When ZrCl2 [P63/mmc, no. 194] (temperature: 300) is calculated with Boltzmann equation in PET-MAD (on a structure that the potential relaxed and DFT didn't), the free path beyond which half of the heat is carried at 300 K by the Boltzmann equation in a learned potential is 69.7 nm.
We ran a sum over the Fermi surface (r2SCAN on LDA's structure, without spin-orbit coupling) on Li4ZnSi2 [R-3m, no. 166] and found that its mean plasma frequency is 3.37 eV, its lowest plasma frequency of any direction is 0.56 eV, its highest plasma frequency of any direction is 4.10 eV, its root-mean-square Fermi velocity is 7.83 10⁵ m/s, its resistivity times mean free path is 35.3 10⁻¹⁶ Ω m² and its resistivity times mean free path, along the best axis is 23.8 10⁻¹⁶ Ω m².